clean (001) surface of C54-type TiSi2, reaction pyridine → C5H4N* + H* (by C-H scission), 1.57 nm² surface unit cell, gas-phase pressure of 10 Pa / transition-state theory on rev-vdW-DF2//r²SCAN+rVV10 (remark: this method missed its lab check on sticking probabilities; other bonds change too; the slab has a lower form) / Arrhenius activation energy referenced to the adsorbed state at 250 °C 0.43 eV / decadic logarithm of the rate coefficient in s⁻¹ for reaction out of the adsorbed state at 250 °C 9.1 / log10 of the rate constant of the reverse reaction in s⁻¹ at 250 °C 7.7 / log10 of the reaction probability at 250 °C 0.0
bare TiN(100), N atom (bonded to 2 C and Zr, and to Ti of the surface; one of 3 alike) of intact adsorbed Zr(NMe2)4, coverage 0.86 per nm² / r²SCAN on r²SCAN+rVV10 geometries (remark: the hole is probably overscreened in this small cell) / N Bader charge (core-hole state, incl. hole charge) -1.22 e / Bader electron gain ΔN of the adsorbate in response to core ionization (overestimates the transferred charge) 0.60
non-crystalline InGaZnO4 formed by cooling at 270 kelvin per picosecond, In atom (neighbours O at 2.02, 2.10, 2.13, 2.14 and 2.40 Å; nearest metal Zn at 2.90 Å; 2.48 Å from the defect) at an O vacancy (charge +1; the missing O was bonded to 2 In and 1 Zn; nearest metals Zn at 1.9 Å, In at 2.2 Å, In at 2.5 Å, Zn at 2.8 Å and Zn at 3.1 Å) / LAK on r²SCAN geometries (remark: not checked against measurements; a learned potential made the glass; the isotropic part lacks core polarization; this form is never the stable one in HSE06) / A_iso(¹¹⁵In) 32.7 MHz / smallest-magnitude principal value of the ¹¹⁵In hyperfine tensor 31.2 MHz / ¹¹⁵In HFCC (intermediate-magnitude principal component) 32.5 MHz / ¹¹⁵In A-tensor principal value (largest by absolute value) 34.4 MHz
gaseous SiEt2, name: diethylsilicon / PBE0-D3(BJ)//ωB97X-D3(BJ) (remark: this method's mean absolute error is over its lab check's limit) / adiabatic electron affinity 0.65 eV
diamond-cubic Ge, Al(Ge)–O(i) center, at the measured lattice, charge -1, atom: Ge with 1 O at 1.76 Å and 3 Ge at 2.42 to 2.43 Å, 1.8 Å from the defect / HSE06 ΔSCF on r²SCAN geometries (remark: such values missed their lab check; one k-point can split like atoms by about 0.3 eV; it made Ge-O's shifts about four times too small) / EB(Ge 2p) − EB(Ge 2p, perfect crystal) -0.11 eV
zinc-blende GaP (space group F-43m), point defect Na(Ga), charge state -2 / HSE06 (partly with r²SCAN force constants) + T-matrix (remark: not checked against measurements; the defect's scattering is probably a little low; a weak resonance can come from the cell's size) / frequency of resonant phonon scattering 2.1 THz
tetragonal (P42/nmc) HfO2 with Si on 6.25% of the cation sites, the dopants occupying adjacent cation planes in turn, normal to the c axis of the polar phase, fully relaxed Hf30Si2O64 supercell / HSE06 (remark: not checked against measurements; the tetragonal cell is distorted, and is tetragonal only on average) / short lattice constant of the pseudocubic cell 5.031 Å / intermediate axis length of the pseudocubic unit cell 5.064 Å / length of the longest pseudocubic cell edge 5.206 Å
ZrO2 in the monoclinic P21/c phase, Ga substituting on 12.5% of cation sites and F on 6.25% of anion sites, relaxed lattice parameters and positions (zero stress), one Zr28Ga4O60F4 SQS, no configurational averaging / r²SCAN+rVV10 / mean net Bader charge of Ga 2.02 e / mean net Bader charge of Zr 2.69 e / mean net Bader charge of O -1.33 e / mean net Bader charge of F -0.79 e
hydrogen-covered (111) surface of silicon, reaction SiH3(g) + H* → SiH4(g) (abstraction by a radical) at a surface Si atom, cell area 1.15 nm² / HSE06-D3(BJ)//r²SCAN+rVV10 with a CCSD(T) cluster correction (remark: not checked against measurements) / E(pre-reaction complex) − E(surface) − E(gas-phase reactant) -0.16 eV / final-state energy with the by-product desorbed, referenced to the isolated reactants -0.56 eV / net energy change for adsorption plus surface reaction, starting from separated reactants and excluding product desorption -0.74 eV / energy change on desorption of the product molecule (adsorbed → gas) 0.18 eV
a-TiO2, reaction Ti-O + NH3 → Ti-NH2 + H-O of one molecule with one Ti-O bond, one bond chosen for product stability, 1.79 Å long, coordination 5 O at the attacked Ti and 2 Ti at the leaving O, angle at that O 138° / PBE0-D3(BJ) on r²SCAN+rVV10 geometries (remark: a learned potential made the glass; the attacked bond doesn't fully break) / computed gamma-point energy gap of the simulation cell at the TS geometry 4.70 eV / computed Eg (supercell, Γ, product state) 4.95 eV
hydroxylated β-Ga2O3(010) (initially 5.8 terminal and 5.8 bridging OH/nm²) with 0.7 OH/nm² replaced by F, reaction OH(surface) + HF(g) → F(surface) + H2O(g), 1.37 nm² supercell / HSE06//r²SCAN+rVV10 (remark: not checked against measurements) / coverage-averaged reaction energy, 0 → this coverage -0.46 eV
isolated neutral Zn–Os atom pair, lowest-energy electronic state found / scalar-relativistic r²SCAN / highest occupied molecular orbital (HOMO) energy at r = 2.4 Å -4.56 eV
bare Cu(111), methoxytrimethylsilane adsorbed, 0.88 nm² cell, gas at 10 Pa / transition-state theory on r²SCAN+rVV10 / log10 of the fractional coverage of physisorbed or chemisorbed intact molecules in equilibrium with the gas at 250 °C, not counting reactions -7.0
Cu_Si in NiSi(111) (Ni/Si-terminated, site depth 0.3 Å), crystal axes b, a, c in order of increasing length / r²SCAN+rVV10 on rescaled rev-vdW-DF2 geometries (remark: the same calculation in rev-vdW-DF2 missed its lab check on pure metals) / substitution energy E_sub (Cu on the Si site, elemental solid reference states) 1.20 eV / E_seg (vs. equivalent site 4.9 Å deep, negative when this site is preferred) -0.08 eV
SiO2 on biaxially strained Si0.75Ge0.25(001) (in-plane lattice constant of Si), Si dangling bond (backed by two Si and one Ge, a centre of the Pb family) near the interface, at a depth of 0.9 Å in the Si0.75Ge0.25 from interface 1 / HSE06 (remark: one site in one model; shallow levels aren't counted) / stable charge state at the VBM of Si0.75Ge0.25 0.00 e / equilibrium charge state with EF at the conduction band edge of Si0.75Ge0.25 -1 e
Cu2O(100) with 5.6 bridging OH per 100 Å² (model for the native oxide on copper), reaction O-H* + Ru(PhEt)(Et-chd) → O-Ru(Et-chd)(PhEt·H)* (Ru(PhEt)(Et-chd) = (1-ethyl-1,4-cyclohexadiene)(ethylbenzene)ruthenium), surface cell area 1.43 nm² / r²SCAN+rVV10 / d_H-C (new bond, product state) 1.10 Å / d_Ru-O (new bond, product state) 2.17 Å
product-side complex on the gas-phase pathway from MoOF4 + SiH(NH2)3 to MoH(O)F3 + SiF(NH2)3, singlet; second reactant: a molecular model of a hydride on nitride; surface modeled: silicon nitride / r²SCAN-D4//ωB97X-D3(BJ) (remark: not checked against measurements) / ΔH(298 K) relative to separated reactants -109.7 kJ mol⁻¹
the reaction cyclo[C(CH2CH2)CHCHCHCH]* → cyclo[C(CHCH2)CHCHCHCH]* + H* on Ru(10-11) / harmonic transition-state theory on rev-vdW-DF2 (remark: this method missed its lab check on barriers) / log10 of the rate constant of the forward reaction in s⁻¹ at 200 °C 11.3 / log10 of the rate constant of the forward reaction in s⁻¹ at 300 °C 11.6 / log10 of the rate constant of the forward reaction in s⁻¹ at 400 °C 11.9 / lg(k_rev/s⁻¹) at 300 °C, site-normalised, unit coverages 3.9
In dangling bond with two As and one O back bonds near the interface between HfO2 and In-terminated InAs(001), 0.3 Å into the InAs from interface 1, the upper cation-terminated (001) face of InAs against HfO2, total charge 0, reaction: In• + H2 → In-H + H / RPBE (remark: one path at one site in one model; the released atom ends up bonded, not free; an end point may not be fully relaxed; the path dips below its end; not checked against measurements) / reverse barrier 0.02 eV / reaction energy 1.34 eV
CF2 on 1 ML H-capped 4H-SiC(0001) (one H atop each top Si), coverage 1.02 per nm², reacted: CHF2 (with H from the surface, on Si) / HSE06-D3//r²SCAN+rVV10 (remark: not checked against measurements; other products may be lower) / reactive adsorption energy relative to the gas-phase molecule (negative = exothermic) -2.53 eV
aqueous oxidation of the Ge-Ge bond of GeH(SiH3)2-GeH3 (a cluster model of SiGe) by HO2⁻, stepwise oxidation mechanism, 3 additional explicit waters, etchant concentration 1 mol/L / ωB97M-V/C-PCM//B3LYP-D4 (remark: this method missed its lab check) / ΔGRC relative to isolated reactants (T = 25 °C) 33.1 kJ mol⁻¹ / Gibbs free energy of the first transition state (Ge-O bond formation and Ge-Ge bond cleavage) relative to the separated reactants at 25 °C 80.2 kJ mol⁻¹ / G(intermediate) − G(separated reactants) at 25 °C (bond cleaved, no new bond in its place) 62.3 kJ mol⁻¹ / Gibbs energy of the second transition state relative to the separated reactants (Ge-O forms and O-O breaks, 25 °C) 115.7 kJ/mol / ΔGPC relative to isolated reactants (T = 25 °C) -306.6 kJ mol⁻¹
gaseous AlMe2(OEt), name: ethoxodimethylaluminium / CCSD(T)//ωB97X-D3(BJ) (remark: not checked against measurements) / vertical IE 9.88 eV / AIE 9.05 eV
Si2ON2 (space group Cmc21), point defect Ni(i) / r²SCAN with HSE06 band edges (remark: a lower state may be missing) / ZPL position for hole capture by a center of charge 0 3.77 eV / Franck–Condon shift for hole capture at charge 0 1.95 eV / mean phonon energy of the q → q + 1 hole-capture transition with q = 0 53 meV / lower limit on the Huang–Rhys factor for hole capture by a center of charge 0 37.0 / classical activation energy for non-radiative capture of a hole by the defect with charge 0 0.42 eV / emission FWHM at 300 K for hole capture in charge state 0 0.86 eV
Ru substituting for Se in free-standing monolayer 2H-WSe2 / rev-vdW-DF2 / favored charge state with the Fermi energy at the gap centre 0.00 e
gas-phase reaction Ni(CO)4 → Ni(CO)3 + CO / a collision-limit estimate on ωB97M-V//PBE0-D3(BJ) with Lindemann falloff (remark: not checked against measurements; unsure, as CCSD(T) disagrees) / upper bound on the rate constant as log10(k/s⁻¹), 300 °C, 100 Pa N2 5.4
the sublimation 1/2 Cu2(C8H17N2O)2(s) → CuC8H17N2O(g) (C8H17N2O has SMILES COC(=NC(C)C)[N-]C(C)C), molecular crystal, space group P-1, 4 formula units per primitive cell / rev-vdW-DF2 (remark: this method missed its lab check on differences between like compounds; this functional's sublimation energies depend on the pseudopotentials) / sublimation energy excluding zero-point and thermal contributions 299.5 kJ mol⁻¹ / enthalpy of sublimation at 298 K, estimated as the static sublimation energy minus 2RT 294.5 kJ mol⁻¹
amorphous In-Ga-Zn oxide (In:Ga:Zn = 1:3:6), O atom (neighbours Ga at 1.88 Å (which has 3 O), Zn at 2.07 Å (4 O), Zn at 2.08 Å (4 O), In at 2.20 Å (5 O); 2.66 Å from the defect) at an O vacancy (charge +1; the missing O was bonded to 1 In, 1 Ga and 2 Zn; nearest metals Ga at 1.8 Å, In at 2.0 Å, Zn at 2.1 Å, Zn at 2.1 Å and Zn at 3.5 Å) / r2SCAN (remark: a learned potential made the glass; this form is never the stable one in HSE06) / s-like net spin within the atom's PAW radius 0.008 electrons / np↑ − np↓ within the atomic PAW sphere 0.056 electrons
electron-impact cracking of Nb(SiH3)F4 gas to NbF4⁺ + SiH3 + 2e⁻ / r²SCAN-D4//ωB97X-D3(BJ) (remark: not checked against measurements) / Eth (thermochemical, 0 K) 9.79 eV
the gas-phase ligand exchange Ti(CH3)Cl3 + Si2H6 → TiH(CH3)Cl2 + SiH3SiH2Cl / ωB97X-D3(BJ) / ΔS‡ (298 K, 1 bar, singlet path, vs. separated reactants) -157.3 J/(mol K) / zero-point vibrational energy contribution to the enthalpy of activation from separated reactants along the singlet path 6.4 kJ mol⁻¹
the reaction CH3OH* → CH3* + OH* on Ir(211) / rev-vdW-DF2 (remark: this method missed its lab check) / activation energy (Ea) relative to the adsorbed reactant state 1.47 eV / TS energy vs. gas-phase reactant 0.55 eV
dehydrated surface of amorphous SiO2 bearing strained, exposed Si centers and 1.4 free OH groups per square nanometer, reaction MoCl5 → MoCl4* + Cl* at a full inhibitor layer of aniline (bound by aniline → C6H6N* + H*; 1.4 per nm²), less one molecule per cell,, surface cell area 1.45 nm² / r²SCAN+rVV10 (remark: not checked against measurements; one patch of a glass that a learned potential made; the slab has a lower form) / reaction energy with the products still adsorbed, referenced to the separated reactants -2.06 eV
Ga-doped tetragonal (P42/nmc) HfO2 with Ga on 18.8% of cation sites and compensating vacancies on 4.69% of O sites, relaxed lattice parameters and positions (zero stress), one Hf26Ga6O61 SQS, no configurational averaging / r²SCAN+rVV10 (remark: this method missed its lab check; the tetragonal cell is distorted, and is tetragonal only on average) / mean static dielectric constant at fixed strain 22.7 / ε_min^S (static, smallest principal value) 18.2 / intermediate principal static dielectric constant at constant strain 23.5 / maximum principal value of the clamped static dielectric tensor (constant strain) 26.5